DFT results

r2SCAN predicts that cubic Hf3AlC (Pm-3m) has a bulk elastic modulus of 156 GPa.
r2SCAN+rVV10 gives cubic NbBe2 (Fd-3m) a total magnetic moment per atom of 0.0 μB per atom.
r2SCAN+U gives Li4Ni3Mn(PO4)4 (Pm) a cell volume per atom of 10 Å^3/atom.
r2SCAN gives orthorhombic calcium titanate (Pnma) an a-axis lattice thermal conductivity at room temperature (r2SCAN, phonon BTE) of 3.41 W/(m K), a component of the lattice thermal conductivity tensor along b at room temperature (DFT-r2SCAN, BTE) of 3.03 W/(m K), a κL along c at room temperature (r2SCAN-BTE) of 3.11 W/(m K), a phonon mean free path at 50% cumulative lattice thermal conductivity at room temperature (BTE, r2SCAN) of 1.6 nm, a direction-averaged phonon thermal conductivity of the isotopically pure crystal at room temperature from the Boltzmann transport equation with r2SCAN of 3.20 W/(m K) and a proportion of heat-carrying phonon scattering due to four-phonon interactions in an r2SCAN BTE calculation at room temperature of 20.7 %. Measurements on CaTiO3 (Pnma) find a thermal conductivity of 4.7 W/(m K) (ceramic, 298 K, 2.2% porosity).
r2SCAN gives the (20-1) face of monoclinic Tl2Cu2ZrTe4 (C2/m) a surface energy σ of 0.2 J m-2.
r2SCAN predicts that the (20-21) face of hexagonal Tb2PbN (P6_3/mmc) has a surface energy σ of 1.1 J m-2.
r2SCAN gives hexagonal Zr2Se (P6_3/mmc) a λep⟨(ħω)²⟩ of 105.3 meV² and an α²F-weighted log-average phonon energy from r2SCAN, including any correction for SOC of 15.9 meV.
r2SCAN gives tetragonal CdZn4Se4S (I-4) (temperature: 300) a r2SCAN Boltzmann-transport lattice thermal conductivity κl along the best-conducting direction at room temperature of 7.81 W/(m K), a direction-averaged phonon thermal conductivity of the isotopically pure crystal at room temperature from the Boltzmann transport equation with r2SCAN of 7.80 W/(m K), a proportion of heat-carrying phonon scattering due to four-phonon interactions in an r2SCAN BTE calculation at room temperature of 12.6 %, a phonon mean free path at 50% cumulative lattice thermal conductivity at room temperature (BTE, r2SCAN) of 196.2 nm, an a-axis lattice thermal conductivity at room temperature (r2SCAN, phonon BTE) of 7.81 W/(m K) and a component of the lattice thermal conductivity tensor along b at room temperature (DFT-r2SCAN, BTE) of 7.81 W/(m K).
HISS predicts that monoclinic BaMg2O3 (C2/m) has a HISS-predicted energy gap of 5.07 eV and an offset of the lowest direct gap above the band gap calculated with HISS of 0.12 eV.
r2SCAN gives orthorhombic Sc3Zr2In3 (Immm) (remark: the magnetic order is undecided) a maximum on-site magnetic moment of 0.36 μB, a saturation magnetization of 0.00 T, a magnitude of the spin polarization at the Fermi level of 0.00 % and an E(lowest non-FM order) − E(FM) of -4 meV per magnetic atom.
r2SCAN predicts that orthorhombic Na2Pd3Sn5 (Cmc2_1) has a bulk elastic modulus of 70 GPa.
r2SCAN+rVV10 predicts that CuAl5Te8 (P-42m) has a crystallographic density Dx of 4.80 g cm⁻³, a formation energy ΔEcp relative to the most competing phases of 8 meV atom⁻¹ and an E_coh of 3.55 eV atom⁻¹.
a model fitted to full electron-phonon transport (PBEsol, on bands fitted to HSE06's) predicts that delafossite AgAlO2 (R-3m) has an n-type PF_max (averaged over directions, model fitted to full electron-phonon matrix elements) of 8.4 μW/(cm K²).
r2SCAN gives Y3Ir3Al (Cmcm) a cell volume per atom of 21 Å^3/atom.
r2SCAN with the gap of HSE06, with independent particles gives orthorhombic Mg2ZnS3 (Cmc2_1) a k_film(365 nm) of 0.00 and a film n at 365 nm of 2.27.
r2SCAN predicts that CdMn4Se8 (F-43m) (temperature: 300) has a proportion of heat-carrying phonon scattering due to four-phonon interactions in an r2SCAN BTE calculation at room temperature of 5.3 % and a phonon mean free path at 50% cumulative lattice thermal conductivity at room temperature (BTE, r2SCAN) of 56.7 nm.